{"compound": "Si-I", "system": "Ge_{Si}-N_{Si} pair, spin magnetic moments of 0 and 1 μB in charge states +1 and 0, respectively", "method": "DD-r2SCAN", "remark": "such values missed their lab check", "reorganization energy in charge state +1, from the optimized geometry of charge state 0 [eV]": 0.22, "Huang–Rhys factor in charge state +1, starting from the geometry of charge state 0": 15, "effective phonon energy ħΩ in charge state +1, along the +1/0 configuration coordinate [meV]": 15, "reorganization energy in charge state 0, from the optimized geometry of charge state +1 [eV]": 0.45, "Huang–Rhys factor in charge state 0, starting from the geometry of charge state +1": 24, "effective phonon energy ħΩ in charge state 0, along the +1/0 configuration coordinate [meV]": 19}
{"compound": "beta-Ga2O3", "space_group": "C2/m", "system": "Br on O's site, on the O site with 3 Ga neighbours at a mean 1.91 Å, net spin 1 μB at charge +2 and 0 μB at charge +1", "method": "DD-r2SCAN", "remark": "one charge is never the lowest (negative U); from an extrapolated curve; such values missed their lab check", "reorganization energy in charge state +2, from the optimized geometry of charge state +1 [eV]": 1.24, "Huang–Rhys factor in charge state +2, starting from the geometry of charge state +1": 38}